compound  case  functional  remark  mean length of the stretching bonds [Å]
α-cristobalite SiO2(101) with 4.9 single silanols per nm²  band of the Si-O stretch of O bonded to Hf and Si (mixed with the Hf-O stretch of O bonded to Hf and Si; one mode per cell) at the reacting site after the step O-Hf(C5H5)(NMe2)(OH)* + H2O → O-Hf(C5H5)(OH)2* + HNMe2 (earlier: HfCp(NMe2)3 binds at O-H and loses NMe2 as HNMe2, then H2O replaces the grafted group's NMe2 with OH, releasing HNMe2), 1.6 nm² cell  PBEsol  the product may have lower forms  1.610